When a sheet of MoTe2 is calculated with r²SCAN+rVV10, the lattice constant a is 3.543 Å, the mean distance to the nearest neighbour is 2.723 Å and the height between the outermost atoms is 3.594 Å.
We ran PBEsol on AlBN₂ in P3m1 and found that its lattice constant a is 2.851 Å, its lattice constant c is 4.665 Å, its density is 3.327 g/cm³, its mean distance to the nearest neighbour is 1.641 Å and its mean distance from Al to its 4 nearest neighbours is 1.823 Å.
We ran PBEsol on C15 Fe₂Zr in Fd3̄m and found that its lattice constant a is 6.918 Å, its density is 8.141 g/cm³, its mean distance to the nearest neighbour is 2.587 Å and its mean distance from Zr to its 16 nearest neighbours is 2.900 Å. When Fe2Zr (Fd-3m) is measured, a = 7.074 Å (C15 Laves, polycrystal, X-ray diffraction) and the density is 7.7 g/cm³.
When ordered CdS₀.₅Se₀.₅ in P3m1 is calculated with PBEsol, the lattice constant a is 4.216 Å, the lattice constant c is 6.883 Å, the density is 5.265 g/cm³, the mean distance to the nearest neighbour is 2.555 Å and the mean distance from S to its 4 nearest neighbours is 2.545 Å.
When hcp Os is calculated with PBEsol, the lattice constant a is 2.729 Å, the lattice constant c is 4.311 Å, the density is 22.72 g/cm³, the mean distance to the nearest neighbour is 2.670 Å and the mean distance from Os to its 12 nearest neighbours is 2.700 Å. Measurements on it find a = 2.735, c = 4.319 Å (hcp, 293 K) and a density of 22.58 g/cm³ (hexagonal, 293 K).
We ran PBEsol on Sn₂AgAu in Pmma and found that its lattice constant a is 5.539 Å, its lattice constant b is 4.334 Å, its lattice constant c is 7.501 Å, its density is 10.00 g/cm³, its mean distance to the nearest neighbour is 2.812 Å and its mean distance from Sn to its 6 nearest neighbours is 2.859 Å.
When 6R-TaS₂ in R3m is calculated with PBE+D3(BJ), the lattice constant a is 3.315 Å, the lattice constant c is 34.84 Å, the density is 7.364 g/cm³, the mean distance to the nearest neighbour is 2.464 Å and the mean distance from S to its 3 nearest neighbours is 2.465 Å. Measurements on TaS2 (R3m) find a = 3.335, c = 35.85 Å (hR6, hexagonal cell). Measurements on TaS2 (phase not stated) find a density of 6.86 g/cm³.
When PrSbTe in P4/nmm is calculated with PBEsol, the lattice constant a is 4.306 Å, the lattice constant c is 9.156 Å, the density is 7.634 g/cm³, the mean distance to the nearest neighbour is 3.120 Å and the mean distance from Sb to its 8 nearest neighbours is 3.184 Å.